DFT results

With LDA against the same mixture relaxed again, we obtain for CaIr2O5 [Pnnm] (compare: mixture) a formation energy with respect to competing phases (LDA) of 36 meV atom⁻¹.
Calculations on NbOs8Ta [C2] (compare: mixture) with LDA against the same mixture relaxed again yield a formation energy with respect to competing phases (LDA) of 3 meV atom⁻¹.
With LDA against the same mixture relaxed again, we obtain for CaCuBi [P63/mmc] (compare: mixture) a formation energy with respect to competing phases (LDA) of 49 meV atom⁻¹.
Calculations on Cu5Sb3Th [Cmcm] (compare: mixture) with LDA against the same mixture relaxed again yield a formation energy with respect to competing phases (LDA) of 151 meV atom⁻¹.
With LDA against the same mixture relaxed again, we obtain for NiPt5Sr3 [P-3m1] (compare: mixture) a formation energy with respect to competing phases (LDA) of -13 meV atom⁻¹.
With LDA against the same mixture relaxed again, we obtain for BeNa2O2 [Ibam] (compare: mixture) a formation energy with respect to competing phases (LDA) of -30 meV atom⁻¹.
Calculations on Co8Pd [I4/mmm] (compare: mixture) with LDA against the same mixture relaxed again yield a formation energy with respect to competing phases (LDA) of 52 meV atom⁻¹.
With LDA against the same mixture relaxed again, we obtain for Bi2O6Sn [P312] (compare: mixture) a formation energy with respect to competing phases (LDA) of 60 meV atom⁻¹.
With LDA against the same mixture, we obtain for Fe10Ge2Y [Immm] (compare: mixture) a formation energy with respect to competing phases (LDA) of 8 meV atom⁻¹.
Calculations on LiS4ScZn2 [P3m1] (compare: mixture) with LDA against the same mixture relaxed again yield a formation energy with respect to competing phases (LDA) of 31 meV atom⁻¹.
With LDA against the same mixture relaxed again, we obtain for γ-CuI (compare: mixture) a formation energy with respect to competing phases (LDA) of 26 meV atom⁻¹.
With LDA against the same mixture relaxed again, we obtain for Mg2O4V [Cm] (compare: mixture) a formation energy with respect to competing phases (LDA) of 87 meV atom⁻¹.